Simulation summary

ordered In0.5Ga0.5As0.5Sb0.5 (P-4m2, no. 115), P substitutional on As (P_As) (next to 4 Ga), substitution level 1/8 by r2SCAN -> substitutional energy 0.14 eV